Computed values

formula, case, functional, remark, net Bader charge on the reacting Rh atom at the saddle point [e], net Bader charge on the reacting C atom at the saddle point [e], net Bader charge on the reacting F atom at the saddle point [e]
"Rh (111) surface, no adsorbates", "etch step CHF3(g) → CHF2 (on 1 Rh) + F (on 1 Rh) (CHF3 breaking its C-F bond), periodic surface cell, 0.99 nm² in area", r2SCAN+rVV10, r2SCAN+rVV10's magnetism here may be an artefact, 0.25, 1.45, -0.63